alpha-Sr2VO4 (I4/mmm, tetragonal), element: V | PBEsol+U+V | mean U_LR: 6.61 eV | average intersite interaction V with the ligands from linear-response theory: 1.51 eV | d-projected weight at the valence-band maximum (VBM) within PBEsol+U+V: 31 %
V8O15 (P-1, triclinic), element: V | PBEsol+U+V | mean U_LR: 6.71 eV | average intersite interaction V with the ligands from linear-response theory: 1.35 eV | d-projected weight at the valence-band maximum (VBM) within PBEsol+U+V: 43 %
CoO2 (C2/m, monoclinic), element: Co | PBEsol+U+V | mean U_LR: 9.25 eV | average intersite interaction V with the ligands from linear-response theory: 1.54 eV | d-projected weight at the valence-band maximum (VBM) within PBEsol+U+V: 5 %